interstitial H in amorphous In-Ga-Zn oxide (In:Ga:Zn = 5:1:6), charge -1, as a hydroxyl whose O is bonded to Zn at 2.04 Å, Ga at 2.15 Å, In at 2.31 Å, with the next O 2.63 Å from H
functional: r2SCAN meta-GGA
remark: a learned potential made the glass; this method's wavenumbers just missed their lab check
harmonic ν(O-H): 3691 cm-1
R_O-H: 0.967 Å
q_Bader(H): 0.55 e

H_i in low-density a-InGaZnO4 (ρ = 5.53 g/cm³), charge -1, hydroxyl configuration, O coordinated to Ga at 1.89 Å and In at 2.16 Å, second-nearest O to H at 1.62 Å
functional: r2SCAN meta-GGA
remark: a learned potential made the glass; this method's wavenumbers just missed their lab check
harmonic ν(O-H): 2831 cm-1
R_O-H: 1.010 Å
q_Bader(H): 0.63 e

a-In-Ga-O (In:Ga = 1:1) containing an H_i defect, +1 charge state, OH with O bonded to Ga×2 (1.92/1.98 Å), d(H···O) = 1.9 Å to the next O
functional: r2SCAN meta-GGA
remark: a learned potential made the glass; this method's wavenumbers just missed their lab check
harmonic ν(O-H): 3501 cm-1
R_O-H: 0.977 Å
q_Bader(H): 0.61 e

a-Ga-Zn-O (Ga:Zn = 5:1) containing an H_i defect, +1 charge state, OH with O bonded to Ga×2 (1.96/1.97 Å), d(H···O) = 1.61 Å to the next O
functional: r2SCAN meta-GGA
remark: a learned potential made the glass; this method's wavenumbers just missed their lab check
harmonic ν(O-H): 2925 cm-1
R_O-H: 1.005 Å
q_Bader(H): 0.62 e

hydrogen interstitial defect in amorphous In-Ga-Zn oxide of metal composition In:Ga:Zn = 1:1:2, charge -1, H bonded to an O whose neighbours are Zn at 2.08 Å, Zn at 2.10 Å, In at 2.35 Å, next O at 2.4 Å from the H
functional: r2SCAN meta-GGA
remark: a learned potential made the glass; this method's wavenumbers just missed their lab check
harmonic ν(O-H): 3667 cm-1
R_O-H: 0.969 Å
q_Bader(H): 0.55 e

hydrogen interstitial defect in amorphous In-Ga-Zn oxide of metal composition In:Ga:Zn = 1:3:2, -1 charge state, OH with O bonded to Ga×2 (1.86/1.87 Å), d(H···O) = 1.43 Å to the next O
functional: r2SCAN meta-GGA
remark: a learned potential made the glass; this method's wavenumbers just missed their lab check
harmonic ν(O-H): 2188 cm-1
R_O-H: 1.046 Å
q_Bader(H): 0.64 e

hydrogen interstitial defect in amorphous In-Ga-Zn oxide of metal composition In:Ga:Zn = 2:3:1, q = -1, O–H group with O–In = 2.22, 2.23, 2.27 Å and H···O = 1.81 Å to the next O
functional: r2SCAN meta-GGA
remark: a learned potential made the glass; this method's wavenumbers just missed their lab check
harmonic ν(O-H): 3247 cm-1
R_O-H: 0.989 Å
q_Bader(H): 0.61 e

hydrogen interstitial defect in amorphous In-Ga-Zn oxide of metal composition In:Ga:Zn = 2:1:3, charge state -1, hydroxyl group, bonds O–Ga 1.83 Å, O–Zn 2.11 Å, O–In 2.47 Å, nearest H···O contact 1.52 Å
functional: r2SCAN meta-GGA
remark: a learned potential made the glass; this method's wavenumbers just missed their lab check
harmonic ν(O-H): 2713 cm-1
R_O-H: 1.015 Å
q_Bader(H): 0.63 e

hydrogen interstitial defect in amorphous In-Ga-Zn oxide of metal composition In:Ga:Zn = 3:1:1, +1 charge state, OH with O bonded to In×2 (2.12/2.18 Å), d(H···O) = 1.63 Å to the next O
functional: r2SCAN meta-GGA
remark: a learned potential made the glass; this method's wavenumbers just missed their lab check
harmonic ν(O-H): 3111 cm-1
R_O-H: 0.992 Å
q_Bader(H): 0.62 e

hydrogen interstitial defect in amorphous In-Ga-Zn oxide of metal composition In:Ga:Zn = 1:3:6, charge state +1, hydroxyl group, bonds O–Ga 1.91 Å, O–In 2.23 Å, O–Zn 2.24 Å, nearest H···O contact 1.74 Å
functional: r2SCAN meta-GGA
remark: a learned potential made the glass; this method's wavenumbers just missed their lab check
harmonic ν(O-H): 3132 cm-1
R_O-H: 0.994 Å
q_Bader(H): 0.61 e

interstitial H in amorphous In-Sn-Zn oxide (In:Sn:Zn = 3:1:2), charge -1, as a hydroxyl whose O is bonded to In at 2.08 Å, Sn at 2.12 Å, with the next O 1.66 Å from H
functional: r2SCAN meta-GGA
remark: a learned potential made the glass; this method's wavenumbers just missed their lab check
harmonic ν(O-H): 3064 cm-1
R_O-H: 0.999 Å
q_Bader(H): 0.62 e

a-In-Ga-O (In:Ga = 1:5) containing an H_i defect, -1 charge state, OH with O bonded to Ga×2 (1.87/2.29 Å), d(H···O) = 2.04 Å to the next O
functional: r2SCAN meta-GGA
remark: a learned potential made the glass; this method's wavenumbers just missed their lab check
harmonic ν(O-H): 3661 cm-1
R_O-H: 0.969 Å
q_Bader(H): 0.58 e